Simulation summary

## SbTeSe4 (space group P2/m)
r2SCAN+rVV10 results
E<sub>exfol</sub>: 20.8 meV Å⁻²
non-dispersion part of the exfoliation energy: 6.41 meV Å⁻²